K6MgO4 (P63mc) by r2SCAN meta-GGA => net magnetic moment 0.00 μB per atom
demicheleite-(Br) (BiSBr) (Pnma) by r2SCAN+rVV10 => net magnetic moment 0.00 μB per atom
GaTc3Th2 (Cmcm, no. 63) by r2SCAN meta-GGA => net magnetic moment 0.00 μB per atom
Eu2SnF6 (I4/mmm) by r2SCAN+rVV10 (remark: the magnetic order is undecided) => net magnetic moment 1.55 μB per atom
B4C (Cm, no. 8) by r2SCAN meta-GGA => net magnetic moment 0.00 μB per atom
P-AuBr by r2SCAN+D4 => net magnetic moment 0.00 μB per atom
AgCsTe (P63/mmc, no. 194) by r2SCAN+rVV10 => net magnetic moment 0.00 μB per atom
CrLi3O3F (Pmmm, no. 47) by r2SCAN+U (remark: the magnetic order is undecided) => net magnetic moment 0.25 μB per atom
LiSbP2Se6 (Pc, no. 7) by r2SCANh => net magnetic moment 0.00 μB per atom
InGe2As3Te (Cm, no. 8) by r2SCAN+rVV10 => net magnetic moment 0.00 μB per atom
InSm3C (Pm-3m, no. 221) by GGA-PBEsol (remark: 4f moments left out) => net magnetic moment 0.00 μB per atom
Ga2O2Se (Cmc21, no. 36) by r2SCAN+D4 => net magnetic moment 0.00 μB per atom